Task: estimate the transition-state theory on HSE06-D3(BJ)//r²SCAN+rVV10 result for the reaction GeH4(g) + Cl* → H* + GeH3Cl(g) (exchange with a surface group; the two bonds swap partners) at a surface Si atom on Cl-covered Si(001)-2×1, strained by −3.0% in its plane (2.22 nm² cell) (remark: not checked against measurements).
Answer: lg(r/s⁻¹) per free surface site, gas → TS, 1 Torr, 400 °C -8.9, lg(r/s⁻¹) per free surface site, gas → TS, 1 Torr, 600 °C -6.1, lg(r/s⁻¹) per free surface site, gas → TS, 1 Torr, 800 °C -4.3 and lg(r/s⁻¹) per free surface site, gas → TS, 1 Torr, 1000 °C -3.0

Task: estimate the transition-state theory on HSE06-D3(BJ)//r²SCAN+rVV10 result for the etch step (*Ge)2(*SiCl)GeCl + HCl(g) → (*Ge)(*SiCl)GeCl2 + *GeH (HCl breaking the Ge-Ge back bond) on Cl/Si0.5Ge0.5(100)-(2×1) at a coverage of one Cl on each dimer atom (initial d(Ge–Cl) = 2.16 Å, d(Ge–Ge) = 2.44 and 2.45 Å, d(Ge–Si) = 2.47 Å at the reacting Ge, 2.45 Å bond cleaved, 1.22 nm² supercell) (remark: r2SCAN+rVV10 missed its lab check on barriers; a lower path may exist; one random arrangement of the alloy).
Answer: common logarithm of the rate in s⁻¹ per empty site for crossing the barrier from the gas at 1 Torr and 25 °C -25.3, common logarithm of the rate in s⁻¹ per empty site for crossing the barrier from the gas at 1 Torr and 250 °C -13.2, common logarithm of the rate in s⁻¹ per empty site for crossing the barrier from the gas at 1 Torr and 600 °C -6.6, log10 of the elementary-step rate constant in s⁻¹ from the adsorbed state at T = 25 °C -19.0 and log10 of the elementary-step rate constant in s⁻¹ from the adsorbed state at T = 250 °C -6.1